Calculated properties

When neutral zirconium on the zinc site in monoclinic Zn₂Cu₉Zr (space group C2/m) (36-atom simulation cell) is calculated with HSE06 hybrid DFT, the near-Fermi-level density of states (DOS, window half-width ≈ 0.4 eV) is 0.359 states/eV per atom. When a nickel atom occupying a zinc lattice site in tetragonal Zn₂Ca₂Sr (space group I4/mmm) (x_Ni = 25%) is calculated with r2SCAN meta-GGA, the near-Fermi-level density of states (DOS, window half-width ≈ 0.4 eV) is 0.822 states/eV per atom. When MgLa2Pd3As4 (space group P-4m2) is calculated with r²SCAN+SOC, the near-Fermi-level density of states (DOS, window half-width ≈ 0.4 eV) is 0.321 states/eV per atom. We ran MGGAC on tetragonal Al₃Hf₁₂Mg (space group P4/mmm) and found that its near-Fermi-level density of states (DOS, window half-width ≈ 0.4 eV) is 0.798 states/eV per atom.